Calculated properties

Within vdW-DF2, SiH3(NMe2) adsorbed on bare W(110) (coverage 0.88 per nm², intact) is found to have a shortest Si_ads–W_surf bond distance of 2.62 Å.
Within PBE0-D3(BJ)//ωB97X-D3(BJ), the gas-phase dissociative ionization e⁻ + Rh(MeCp)(C4H6) → Rh(MeCp)⁺ + 1,3-C4H6 + 2 e⁻ (ligand: butadiene) (remark: not checked against measurements) is found to have a thermochemical threshold E_th(0 K) of 9.61 eV.
Within rev-vdW-DF2, Ru(CO)4 adsorbed on Ru(0001) with an H precoverage of 3.9 nm⁻² (1.02 nm² cell) (remark: this method missed its lab check on clean surfaces; a ligand is bound by another atom than usual; an adsorbed state may be short-lived; it may split as it lands; the search may have missed a lower arrangement of the layer) is found to have a coverage-induced change in adsorption energy from the clean surface (positive if weaker) of 0.07 eV.
An O atom (bonded to 1 In and 2 Ga; 2.93 Å from the defect) at an O vacancy holding two H (charge +2; as one H on metal and a hydroxyl; the missing O was bonded to 3 In and 1 Zn; nearest metals In at 2.0 Å, In at 2.3 Å, In at 2.4 Å, Zn at 2.4 Å and Zn at 3.0 Å) in amorphous InGaZnO4 was studied in HSE06 on r2SCAN geometries (remark: such values missed their lab check; a learned potential made the glass), where its nuclear quadrupole coupling constant C_Q of ¹⁷O equals -4.59 MHz.
Within HSE, Ge on Sn's site beside a vacancy of S in free-standing monolayer 1T-SnS2 (remark: not checked against measurements) is found to have a pairing energy (neutral pair from neutral constituents, energy released on pairing) of 0.42 eV.
Within r2SCAN+rVV10, the reaction O-H* + InMe3 → O-InMe2* + CH4 (first ligand exchange) on hydroxylated monoclinic ZrO2(-111), with 4.5 bridging OH per nm² (1.33 nm² cell) (remark: charges from the smooth valence density) is found to have a Bader partial charge q of the O reaction center in the transition state of -1.29 e, a Bader partial charge q of the H reaction center in the transition state of 0.45 e, a Bader partial charge q of the In reaction center in the transition state of 1.39 e and a Bader partial charge q of the C reaction center in the transition state of -0.41 e.
Within PBE0-D3(BJ), the gas-phase reaction As(NH2)3 → As(NH2)2 + NH2 (remark: not checked against measurements) is found to have a bond dissociation enthalpy (BDE) at 298 K of 287.5 kJ mol⁻¹ and a ΔS_rxn at 298 K and 1 bar of 170 J/(mol K).
an interstitial O2 molecule in a-InZnO with In:Zn = 1:5 (at a site beside a void where it rests at charge 0 as a triplet O2 molecule, with O bonded to Zn at 2.35 Å, Zn at 2.46 Å, and O bonded to Zn at 2.43 Å) was studied in HSE06 (relaxed in HSE06) (remark: a learned potential made the glass; not checked against measurements, and a related check on crystals missed; one site in one model), where its effective correlation energy U equals 0.17 eV.